GGA-PBEsol gives a (100) film of PdNi5 (about 8 Å thick ({110} on the underlying cubic axes), with Pt for the outermost Ni) an avg. NN distance rNN of 2.433 Å, a thickness excluding van der Waals radii of 6.626 Å and a shortest interatomic distance between a substituted site and the remainder of the film of 2.508 Å.
GGA-PBEsol gives the (010) face of In5Sn (space group C2/m) (3.4 Å thick film) an avg. NN distance rNN of 3.005 Å and a separation of the closest pair of atoms of 3.000 Å.
DFT-LDA predicts that a thin film exposing the (111) face of Ni (thickness ~14 Å, Fe replacing the outermost Ni atoms) has an avg. NN distance rNN of 2.419 Å, a thickness excluding van der Waals radii of 11.91 Å and a shortest interatomic distance between a substituted site and the remainder of the film of 2.416 Å.
GGA-PBE gives the (010) face of ZrTiN2 (space group Pmmn) (6.7 Å thick film) an avg. NN distance rNN of 2.136 Å, a geometric slab thickness excluding atomic radii of 4.630 Å and a separation of the closest pair of atoms of 2.019 Å.